DFT results

## K₄GeO₄ (potassium orthogermanate) in P2₁/c
r2SCAN meta-GGA results
elastic constant C11: 63.0 GPa
elastic constant C12: 27.7 GPa
elastic constant C13: 25.2 GPa
elastic constant C22: 66.0 GPa
elastic constant C23: 18.1 GPa
elastic constant C33: 61.2 GPa

## SrRuIrP₂ in I4̄m2
r2SCAN meta-GGA results
modulus of rigidity (G): 46.6 GPa
Young's modulus of elasticity: 122 GPa
lateral contraction ratio ν: 0.31
mass density: 7.87 g/cm³
K: 93.9 GPa
universal anisotropy index A^U: 4.8

## Y8SiSe3S3 in R-3m
r2SCAN meta-GGA results
highest NQR transition frequency for S: 1.03 MHz

## La₄PtAg₂In in R3̄m
r2SCAN meta-GGA results
absorption cross section per unit volume of a small sphere in water from 400 to 700 nm: 22 μm²/μm³
absorption cross section per unit volume of a small sphere in water from 700 to 1350 nm: 6.5 μm²/μm³

## YCoSi in P4/nmm
r2SCAN meta-GGA results
mean Co spin magnetic moment including the spin polarization it induces: 0.69 Bohr magnetons

## Ca₃RhGa₂ in Pnma
r2SCAN meta-GGA results
average volume per atom: 26 Å³/atom

## Ba7Ga(BO3)6 in R-3
HSE06 hybrid DFT results
calculated E_gap: 0.0 eV

## K₂Zn₃ScF₁₂ in R3̄m
r2SCAN meta-GGA results
Zn quadrupolar coupling constant C_Q (absolute value): 11.1 MHz
highest NQR transition frequency for Zn: 3.19 MHz
electric field gradient V_zz at Sc: 1.54 ×10²¹ V/m²
quadrupole asymmetry parameter for scandium: 0.00
Sc quadrupolar coupling constant C_Q (absolute value): 8.20 MHz
highest NQR transition frequency for Sc: 1.76 MHz

## kaliochalcite (KCu₂H₃S₂O₁₀)
r2SCAN shifted to the HSE06 gap results
absorption threshold for vertical transitions at α = 1 μm⁻¹: 4.20 eV
calculated offset of the absorption onset above the band gap: 0.03 eV
absorption threshold for vertical transitions at α = 10 μm⁻¹: 4.25 eV
direct-transition absorption coefficient α(589 nm): 0.00 per μm
ideal solar cell efficiency η (thickness L = 0.5 μm, direct absorption): 0.0 %

## TiRh₅Si in P4/mmm
r2SCAN meta-GGA results
lightness in the CIE L*a*b* color space: 79
a*: 0.00
CIELAB b*: -9
C* (CIELAB color): 9

## BaMg₂N₂ in I4/mmm
r2SCAN shifted to the HSE06 gap results
refractive index in the long-wavelength limit: 2.31
optical dielectric constant: 5.34
real part of the complex refractive index at 589 nm: 2.45
static electronic birefringence: 0.112
birefringence at a wavelength of 589 nm: 0.144
absorption threshold for vertical transitions at α = 1 μm⁻¹: 2.84 eV

## ordered Cs₀.₅Rb₁.₅InI₃ in C2/m
r2SCAN+rVV10 results
shortest In–I distance: 3.46 angstrom
shortest Rb–I distance: 3.54 angstrom
shortest Cs–I distance: 3.71 angstrom

## Ba₇B₄Se₁₃ in C2/c
r2SCAN+rVV10 results
electron effective mass: 2.70 m_e

## K₄CrPu₃S₈ in R3̄m
r2SCAN+rVV10 shifted to the HSE06 gap results
n(E ⊥ c) at 589 nm: 2.80
RI at 589 nm (along c): 2.24

## Ni5SnS in P4/mmm
r2SCAN meta-GGA results
electric field gradient V_zz at Sn: -1.14 ×10²¹ V/m²
quadrupole asymmetry parameter for tin: 0.00
electric field gradient V_zz at S: 2.99 ×10²¹ V/m²
quadrupole asymmetry parameter for sulfur: 0.00
S quadrupolar coupling constant C_Q (absolute value): 5.01 MHz
highest NQR transition frequency for S: 2.51 MHz

## Pd13B2 in P-1
r2SCAN meta-GGA results
elastic constant C45: 3.8 GPa
elastic constant C46: 2.3 GPa
elastic constant C56: -5.2 GPa

## LaMg₉Ag₃ in C2/m
r2SCAN meta-GGA results
remark: metallic, and in good metals electrons carry most of the heat
Pugh's ratio B/G: 1.97
longitudinal sound velocity: 4.63 km/s
shear-wave speed c_s: 2.54 km/s
v_m: 2.84 km/s
θ_Debye: 302 K
minimal lattice thermal conductivity (k_min): 0.69 W/(m·K)

## La₃Cu₂Ga₄ in C2/m
r2SCAN meta-GGA results
lightness in the CIE L*a*b* color space: 76
a*: -1
CIELAB b*: 0.00
C* (CIELAB color): 1

## Li₆Fe₂O₇ in P1̄
r2SCAN+U results
electron effective mass: 3.20 m_e

## BaIr₂As₂ in C2/c
r2SCAN meta-GGA results
average interband contribution to Im(ε) in the 800–2500 nm range: 22

## Ba₂AsI in R3̄m
r2SCAN+rVV10 results
shortest Ba–As distance: 3.25 angstrom
shortest Ba–I distance: 3.69 angstrom

## KAg₂InCl₆ in R3
HSE06 hybrid DFT results
calculated smallest direct gap: 3.23 eV
calculated fundamental gap including spin–orbit effects: 3.20 eV

## ScNiZn11 in C2/m
r2SCAN meta-GGA results
lightness in the CIE L*a*b* color space: 79
a*: 2
CIELAB b*: -4
C* (CIELAB color): 4

## KCaHfSbO6 in F-43m
r2SCAN meta-GGA results
energy above hull (E_hull): 37 meV per atom
energy of cohesion: 5.57 eV per atom
mass density: 6.07 g/cm³
DFT+SOC formation energy: -2.677 eV per atom